Computed values

crystal  space group  system  method  remark  E_form [eV]
AgAs4Ba2Cu3  P-4m2  neutral arsenic vacancy (site 1 of 3), 30-atom cell, from the pure elements  SOGGA  doubtful: it includes the strain energy of another functional's geometry  1.2